HfGa₂ (Imma, no. 74) by r²SCAN => Im ε_inter at ħω = 0.5 eV 54, Im ε_inter at ħω = 0.75 eV 45, Im ε_inter at ħω = 1 eV 37, Im ε_inter at ħω = 1.25 eV 36, Im ε_inter at ħω = 1.5 eV 32, Im ε_inter at ħω = 2 eV 27
SrMg2GaSi (I4mm) by r²SCAN => Im ε_inter at ħω = 0.5 eV 8.5, Im ε_inter at ħω = 0.75 eV 4.3, Im ε_inter at ħω = 1 eV 6.6, Im ε_inter at ħω = 1.25 eV 17, Im ε_inter at ħω = 1.5 eV 22, Im ε_inter at ħω = 2 eV 22
Mg₃PtSn (C2/m, no. 12) by r²SCAN => Im ε_inter at ħω = 3 eV 13, Im ε_inter at ħω = 5 eV 4.3
MoCo₅ (P-62m, no. 189) by r²SCAN => Im ε_inter at ħω = 3 eV 31, Im ε_inter at ħω = 5 eV 7.2
La₆AsSe₂S₃ (C2/m, no. 12) by r2SCAN+rVV10 => Im ε_inter at ħω = 3 eV 3.7, Im ε_inter at ħω = 5 eV 5.5
Y2HfPd9 (P4/mmm) by r²SCAN => Im ε_inter at ħω = 3 eV 22, Im ε_inter at ħω = 5 eV 9.6
Zr₆C₅ (C2/c, no. 15) by r²SCAN => Im ε_inter at ħω = 0.5 eV 33, Im ε_inter at ħω = 0.75 eV 26, Im ε_inter at ħω = 1 eV 22, Im ε_inter at ħω = 1.25 eV 15, Im ε_inter at ħω = 1.5 eV 13, Im ε_inter at ħω = 2 eV 14
MgZnGa₆ (P4/mmm, no. 123) by r²SCAN => Im ε_inter at ħω = 0.5 eV 161, Im ε_inter at ħω = 0.75 eV 161, Im ε_inter at ħω = 1 eV 136, Im ε_inter at ħω = 1.25 eV 76, Im ε_inter at ħω = 1.5 eV 46, Im ε_inter at ħω = 2 eV 18